{"compound": "monoclinic Ca3Pt4Si2", "space_group": "C2/m", "system": "neutral platinum vacancy defect (3-fold site), 27-site supercell", "method": "hybrid DFT (HSE06)", "density of states within about 0.4 eV of the Fermi level [states/eV per atom]": 0.385}
{"compound": "rhombohedral La8SnBi4Te3", "space_group": "R-3m", "system": "antimony incorporated on the bismuth sublattice (site 1 of 2), substitution level 1/8", "method": "DFT (PBEsol)", "density of states within about 0.4 eV of the Fermi level [states/eV per atom]": 0.370}
{"compound": "ScSe2", "system": "zirconium incorporated on the scandium sublattice in a sheet, substitution level 1/12", "method": "DFT (r2SCAN)", "net spin moment of the cell [μB]": 1, "largest spin moment on one atom [μB]": 0.356}
{"compound": "hexagonal TiFeSi", "space_group": "P-62m", "method": "DFT (r2SCAN)", "largest spin moment on one atom [μB]": 1.320}
{"compound": "tetragonal AgInSe2", "system": "(110) surface, d_slab = 8.6 Å", "method": "DFT (r2SCAN)", "surface energy [J/m2]": 0.3}
{"compound": "TiNb2Ge2", "space_group": "P4/mbm", "system": "(100) surface, 13.5 Å film", "method": "DFT (r2SCAN)", "surface energy [J/m2]": 2.5}
{"compound": "triclinic NiV2F12", "space_group": "P-1", "system": "neutral vanadium vacancy defect, 45-site supercell", "method": "r²SCAN+rVV10", "mean outward shift of the defect site's first shell of neighbours [Å]": -0.097, "largest shift of a host atom [Å]": 0.787}
{"compound": "orthorhombic ZnAlNO", "space_group": "Pca2_1", "method": "hybrid DFT (HSE06)", "calculated widest gap near the Fermi level [eV]": 3.640, "calculated gap between filled and empty levels [eV]": 3.640}
{"compound": "tetragonal ordered Mo2.5W0.5Si", "space_group": "P-4m2", "method": "DFT (PBEsol)", "bulk modulus [GPa]": 273}
{"compound": "tetragonal Ni5GaAs", "space_group": "P4/mmm", "system": "cobalt incorporated on the arsenic sublattice, substitution level 1/4", "method": "r²SCAN+rVV10", "substitution energy [eV]": 2.9}
{"compound": "Sc2AlSi2", "space_group": "P4/mbm", "system": "neutral B interstitial, 30-atom cell, from the pure elements", "method": "mBEEF", "remark": "doubtful: it includes the strain energy of another functional's geometry", "formation energy [eV]": 1.1}
{"compound": "hexagonal Nb12Al5SiC6", "space_group": "P-62m", "method": "WC", "remark": "doubtful: it includes the strain energy of another functional's geometry", "formation energy [eV/atom]": -0.6}
{"compound": "Ti3SiO", "space_group": "Cmcm", "system": "(110) surface, 11.9 Å film", "method": "hybrid DFT (HSE06)", "work function [eV]": 3.6}
{"compound": "SrHI", "system": "selenium incorporated on the iodine sublattice in a sheet, substitution level 1/8", "method": "hybrid DFT (HSE06)", "remark": "doubtful", "ionization potential [eV]": 7.0}
{"compound": "monoclinic Ca2ScBiO6", "space_group": "P2_1/c", "system": "(010) surface, d_slab = 11.5 Å", "method": "DFT (r2SCAN)", "ionization potential [eV]": 6.3}
{"compound": "tetragonal Mg2VNi9", "space_group": "P4/mmm", "system": "tantalum incorporated on the vanadium sublattice, substitution level 1/4", "method": "DFT (r2SCAN)", "substitution energy [eV]": -0.4}